First-principles data

DFT-r2SCAN gives RhN (Fm-3m) (remark: the magnetic order is undecided) a largest atomic moment of 0.09 μB, a magnetisation of 0.10 T, a size of the spin polarisation at Fermi level of 54 % and a lead of parallel spins over the best other order of 0.6 meV per magnetic atom. DFT-r2SCAN predicts that tetragonal MgCoGe (magnesium cobalt germanide) (P4/nmm) (remark: the magnetic order is undecided) has a largest atomic moment of 0.36 μB, a magnetisation of 0.00 T, a size of the spin polarisation at Fermi level of 0.00 % and a lead of parallel spins over the best other order of -1 meV per magnetic atom. r2SCAN+rVV10 gives tetragonal Sr$_{5}$Mn$_{5}$O$_{13}$ (strontium manganese oxide) (P4/m) a largest atomic moment of 3.06 μB, a magnetisation of 0.00 T and a lead of parallel spins over the best other order of -59 meV per magnetic atom. r2SCAN+rVV10 gives Ag8In7HfTe8Se8 (C2) (remark: the magnetic order is undecided) a largest atomic moment of 0.18 μB, a magnetisation of 0.00 T, a size of the spin polarisation at Fermi level of 0.00 % and a lead of parallel spins over the best other order of -1 meV per magnetic atom. r2SCAN+U gives monoclinic NiKSbO$_{4}$ (Cm) a largest atomic moment of 1.68 μB, a magnetisation of 0.00 T and a lead of parallel spins over the best other order of -5 meV per magnetic atom. DFT-r2SCAN gives tetragonal Mg$_{2}$CoIr$_{5}$B$_{2}$ (magnesium cobalt iridium boride) (P4/mbm) a largest atomic moment of 2.30 μB, a magnetisation of 0.00 T, a size of the spin polarisation at Fermi level of 0.00 % and a lead of parallel spins over the best other order of -22 meV per magnetic atom. r2SCAN+rVV10 gives TlCe2O2 (I4/mmm) a largest atomic moment of 0.75 μB, a magnetisation of 0.00 T, a size of the spin polarisation at Fermi level of 0.00 % and a lead of parallel spins over the best other order of -7 meV per magnetic atom. DFT-r2SCAN gives hexagonal Zr-Co-Ga compound Zr$_{6}$CoGa$_{2}$ (P$\bar{6}$2m) (remark: the magnetic order is undecided) a largest atomic moment of 0.11 μB, a magnetisation of 0.08 T, a size of the spin polarisation at Fermi level of 10 % and a lead of parallel spins over the best other order of 2 meV per magnetic atom.